First-principles data

- amorphous SiO2 with 4.1 OH groups/nm², surface O atom (bonded to Si, and to Zr of the adsorbate; 0.4 Å below the adsorbate-free surface's top heavy atom; one of 2 alike) beside the adsorbed product of the step O-H* + O-Zr(NMe2)3* → (O)2Zr(NMe2)2* + HNMe2 (earlier: Zr(NMe2)4 binds at O-H and loses NMe2 as HNMe2), at a coverage of 0.69/nm²: PBEsol ΔSCF on r2SCAN+rVV10 geometries (remark: its lab check passed, but had no case like this; one small patch, and a learned potential made the glass; the surface is metastable, as it has a lower form; the product may have lower forms) core-level O 1s binding energy (from the vacuum level of the adsorbate-free surface, calibrated to one measured line) 536.75 eV, core-level O 1s binding-energy shift (relative to the substrate's own line) -1.41 eV
- hydroxylated monoclinic HfO2(-111), with 2.3 terminal OH, 2.3 bridging OH and 2.3 H2O per nm², surface O atom (bonded to H and Hf; accepting 2 H bonds from O; 0.3 Å below the surface's top heavy atom; one of 3 alike): PBEsol ΔSCF on r2SCAN+rVV10 geometries (remark: its lab check passed, but had no case like this) core-level O 1s binding energy (from the vacuum level, calibrated to one measured line) 536.02 eV, core-level O 1s binding-energy shift (relative to the substrate's own line) 1.13 eV
- α-Al2O3 (0001) (hydroxylated, bridging OH: 15.3 nm⁻²), surface O atom (bonded to 2 Al, and to Al of the adsorbate; level with the adsorbate-free surface's top heavy atom; one of 2 alike) beside the adsorbed product of the step O-H* + O-AlMeCl* → (O)2AlCl* + CH4 (earlier: AlMe2Cl monomer binds at O-H and loses Me as CH4), at a coverage of 0.73/nm²: HSE06 ΔSCF on r2SCAN+rVV10 geometries (remark: its lab check passed, but had no case like this; the product may have lower forms) core-level O 1s binding energy (from the vacuum level of the adsorbate-free surface, calibrated to one measured line) 534.15 eV, core-level O 1s binding-energy shift (relative to the substrate's own line) -0.01 eV